With transition-state theory on r2SCAN+rVV10, we obtain for the reaction BuSH → SBu* + H* (by S-H scission; BuSH = butanethiol) on clean (010) surface of orthorhombic NiSi (Pnma, b < a and b < c) (10 Pa gas pressure, 1.13 nm² cell) (remark: this method missed its lab check on sticking probabilities; assumes that the H is carried off; the slab has a lower form) a log10 of the site-normalised net rate (s⁻¹) at 150 °C, parallel reactions not considered of 4.4, a log10 of the site-normalised net rate (s⁻¹) at 250 °C, parallel reactions not considered of 4.4, a log10 of the site-normalised net rate (s⁻¹) at 350 °C, parallel reactions not considered of 4.3 and a log10 of the site-normalised net rate (s⁻¹) at 450 °C, parallel reactions not considered of 4.3. With rev-vdW-DF2, we obtain for SiHF3 adsorbed on the Ir (111) facet (remark: this method missed its lab check on binding energies) an adsorption free energy in the harmonic approximation at 200 °C and 10 Pa of 0.88 eV, an adsorption free energy in the harmonic approximation at 300 °C and 10 Pa of 1.09 eV and an adsorption free energy in the harmonic approximation at 400 °C and 10 Pa of 1.30 eV. With HSE06 on r2SCAN geometries, we obtain for a Zn atom (bonded to 4 O; 3.75 Å from the defect) at an O vacancy holding one H (charge +1; as H on metal; the missing O was bonded to 3 In and 1 Ga; nearest metals Ga at 2.1 Å, In at 2.2 Å, In at 2.3 Å, In at 2.6 Å and Zn at 3.6 Å) in amorphous In-Ga-Zn-O (In:Ga:Zn = 3:2:1) (remark: such values missed their lab check; a learned potential made the glass) a ⁶⁷Zn quadrupole coupling C_Q (eQV_zz/h) of 25.1 MHz. With r²SCAN, we obtain for t-Hf0.5Zr0.5O2:Zn (P42/nmc) with 3.12% Zn on the cation sublattice and 1.56% charge-compensating V_O on the O sublattice (film constrained in plane to the (001) net of the polar phase, biaxially strained by -2%, own lowest-energy orientation, alloy modeled by one Zr16Hf15ZnO63 SQS) (remark: not checked against measurements; the tetragonal cell is distorted, and is tetragonal only on average) an ε∞ (mean) of 4.78.